Computed values

amorphous ternary oxide containing gallium and zinc in a mole ratio of 1 to 2, O atom (neighbours Zn at 1.81 Å (which has 3 O), Ga at 1.86 Å (4 O), Zn at 1.99 Å (4 O); 2.44 Å from the defect) at an O vacancy (charge +2; the missing O was bonded to 1 Ga and 3 Zn; nearest metals Ga at 2.1 Å, Zn at 2.4 Å, Zn at 2.4 Å, Zn at 2.6 Å and Zn at 3.3 Å), 1 eV broadening, energy scale calibrated to ZnO's measured peak
functional: LAK with a full core hole on r2SCAN geometries
remark: such values missed their lab check; a learned potential made the glass; includes a lasting rearrangement of the glass
photon energy at which the O K-edge absorption cross section first reaches 0.25 Mb: 531.42 eV
absorption-weighted mean photon energy ⟨E⟩ at the O K edge from 528 to 548 eV: 538.45 eV
1st peak energy in O K-XANES (of 3 peaks): 535.3 eV
energy of the 2nd of 3 maxima in the oxygen K-edge X-ray absorption spectrum: 544.4 eV
photon energy at the 3rd of 3 O K-edge absorption maxima: 546.6 eV

amorphous multicomponent oxide with In, Ga and Zn cations in a mole ratio of 1:4:1, O atom (neighbours Ga at 1.82 Å (which has 4 O), Ga at 1.85 Å (4 O), Zn at 2.22 Å (5 O)), defect-free, quenched sample 5, 1 eV broadening, energy scale calibrated to ZnO's measured peak
functional: LAK with a full core hole on r2SCAN geometries
remark: such values missed their lab check; a learned potential made the glass
photon energy at which the O K-edge absorption cross section first reaches 0.25 Mb: 532.40 eV
absorption-weighted mean photon energy ⟨E⟩ at the O K edge from 528 to 548 eV: 538.10 eV
1st peak energy in O K-XANES (of 3 peaks): 533.9 eV
energy of the 2nd of 3 maxima in the oxygen K-edge X-ray absorption spectrum: 535.5 eV
photon energy at the 3rd of 3 O K-edge absorption maxima: 539.8 eV

amorphous multicomponent oxide with In, Ga and Zn cations in a mole ratio of 4:1:1, O atom (neighbours In at 2.10 Å (which has 6 O), In at 2.13 Å (6 O), In at 2.18 Å (5 O), In at 2.39 Å (4 O); 3.07 Å from the defect) at an O vacancy (charge 0; the missing O was bonded to 4 In; nearest metals In at 1.9 Å, In at 2.2 Å, In at 2.3 Å, In at 2.7 Å and In at 3.9 Å), 1 eV broadening, energy scale calibrated to ZnO's measured peak
functional: LAK with a full core hole on r2SCAN geometries
remark: such values missed their lab check; a learned potential made the glass
photon energy at which the O K-edge absorption cross section first reaches 0.25 Mb: 530.80 eV
absorption-weighted mean photon energy ⟨E⟩ at the O K edge from 528 to 548 eV: 538.04 eV
1st peak energy in O K-XANES (of 2 peaks): 532.9 eV
energy of the 2nd of 2 maxima in the oxygen K-edge X-ray absorption spectrum: 538.5 eV

amorphous ternary oxide containing indium and zinc in a mole ratio of 2 to 1, O atom (neighbours Zn at 2.04 Å (which has 4 O), In at 2.11 Å (5 O), In at 2.18 Å (6 O)), defect-free, quenched sample 4, 1 eV broadening, energy scale calibrated to ZnO's measured peak
functional: LAK with a full core hole on r2SCAN geometries
remark: such values missed their lab check; a learned potential made the glass
photon energy at which the O K-edge absorption cross section first reaches 0.25 Mb: 530.90 eV
absorption-weighted mean photon energy ⟨E⟩ at the O K edge from 528 to 548 eV: 538.17 eV
1st peak energy in O K-XANES (of 4 peaks): 533.0 eV
energy of the 2nd of 4 maxima in the oxygen K-edge X-ray absorption spectrum: 536.4 eV
photon energy at the 3rd of 4 O K-edge absorption maxima: 538.8 eV
photon energy of the 4th of 4 absorption maxima at the oxygen K edge: 542.1 eV